First-principles data

compound; symmetry; method; remark; result
Mn4 N1 Ti4; R-3m; GGA-PBEsol; the magnetic order is undecided; net moment 0.18 μB per atom
Ba1 Cd1 F1 P1; R-3m; HSE06; -; calculated band gap 1.92 eV
Mg2 Te3 Zn1; Cmc2_1; r²SCAN; -; volume 32.0 Å³ per atom
C2 Mo1 Ta1; R-3m; r²SCAN; -; volume 10.7 Å³ per atom